Computed values

compound  space group  system  method  remark  result
rhombohedral Ag3Cu4  R3  iron substitutional on copper (site 1 of 2), sublattice concentration 1/16  r²SCAN  -  density of states within about 0.4 eV of the Fermi level 0.318 states/eV per atom; spin polarisation near the Fermi level -13.33 %; net spin moment of the cell 3.156 μB; largest spin moment on one atom 3.180 μB
orthorhombic MoIr2  Pnma  silver substitutional on iridium (site 2 of 2), sublattice concentration 1/16  r²SCAN  -  density of states within about 0.4 eV of the Fermi level 0.598 states/eV per atom
monoclinic barium disilicide  C2/m  -  optPBE-vdW  doubtful: the average over energy may be far from the value at the Fermi level itself, and can even change the other way  density of states within about 0.4 eV of the Fermi level 0.404 states/eV per atom
HfAg8  I4/mmm  -  r²SCAN  -  density of states within about 0.4 eV of the Fermi level 0.506 states/eV per atom
tetragonal TaAu5  P4/mmm  neutral missing gold atom (site 2 of 3), supercell of 24 atoms  HSE06  -  density of states within about 0.4 eV of the Fermi level 0.384 states/eV per atom
tetragonal Ti2AlSn  P4/mmm  neutral aluminum self-interstitial, supercell of 32 atoms  HSE12s  -  density of states within about 0.4 eV of the Fermi level 0.489 states/eV per atom
trigonal Zr8In2C3N3  P-3m1  neutral missing carbon atom (site 2 of 2), supercell of 48 atoms  HSE06  -  density of states within about 0.4 eV of the Fermi level 0.262 states/eV per atom
Mo3SnS7Te  P3m1  Sb substituting for Mo (site 1 of 3), 16.7% Sb  HSE06  -  density of states within about 0.4 eV of the Fermi level 0.085 states/eV per atom
monoclinic Fe6CoPtNi4  Cm  -  r2SCAN+rVV10  -  density of states within about 0.4 eV of the Fermi level 0.741 states/eV per atom; spin polarisation near the Fermi level -64.07 %; largest spin moment on one atom 3.033 μB
Si4C  C2/m  neutral C vacancy, 30-atom cell  SCAN+rVV10  -  density of states within about 0.4 eV of the Fermi level 0.149 states/eV per atom
monoclinic Ti3CuAl2  P2/m  -  r²SCAN  -  density of states within about 0.4 eV of the Fermi level 0.907 states/eV per atom
tetragonal Sr8BiSb5  I-4  neutral oxygen in an interstitial position, supercell of 28 atoms  HSE12s  -  density of states within about 0.4 eV of the Fermi level 0.491 states/eV per atom
monoclinic Sr3Ga2GeSi  C2  arsenic substitutional on germanium, sublattice concentration 1/5  r²SCAN  -  density of states within about 0.4 eV of the Fermi level 0.295 states/eV per atom
tetragonal ScNi4As2  P42/mnm  yttrium substitutional on scandium, sublattice concentration 1/4  r2SCAN+rVV10  -  density of states within about 0.4 eV of the Fermi level 0.702 states/eV per atom
trigonal ZrNbCN  P3m1  hafnium substitutional on zirconium (site 3 of 3), sublattice concentration 1/12  PBEsol  -  density of states within about 0.4 eV of the Fermi level 0.286 states/eV per atom
tetragonal Ta2Mo3  I4/mmm  -  r²SCAN  -  density of states within about 0.4 eV of the Fermi level 0.543 states/eV per atom
orthorhombic Sc2Nb3Ge3  Amm2  -  r2SCAN-L  -  density of states within about 0.4 eV of the Fermi level 0.532 states/eV per atom
Hf3Si2  P4/mbm  -  TM  -  density of states within about 0.4 eV of the Fermi level 0.663 states/eV per atom
trigonal W5AlN6  P3m1  neutral missing tungsten atom (site 1 of 5), supercell of 48 atoms  r²SCAN  -  density of states within about 0.4 eV of the Fermi level 0.469 states/eV per atom
β-MoGe2  I4/mmm  Ni substituting for Ge, 1 in 18  OFR2  -  density of states within about 0.4 eV of the Fermi level 0.420 states/eV per atom
tetragonal Ag6InAl  P4/mmm  cadmium substitutional on silver (next to 8 Ag, 2 Al and 2 In), sublattice concentration 1/24  r2SCAN+SOC  -  density of states within about 0.4 eV of the Fermi level 0.278 states/eV per atom
orthorhombic dicalcium cuprate  Immm  bromine substitutional on oxygen (next to 1 Cu), sublattice concentration 1/15  PBEsol  -  density of states within about 0.4 eV of the Fermi level 0.177 states/eV per atom
orthorhombic LaIr2Al3  Cmcm  -  N12  -  density of states within about 0.4 eV of the Fermi level 0.492 states/eV per atom
WCr2BiO8  Cmmm  -  OFR2  -  density of states within about 0.4 eV of the Fermi level 0.277 states/eV per atom; spin polarisation near the Fermi level 81.57 %; largest spin moment on one atom 2.501 μB